hexagonal InAu₃Mg₅ in P6₃/mcm / r²SCAN / Im ε_inter at ħω = 3 eV 6.2 / Im ε_inter at ħω = 5 eV 2.9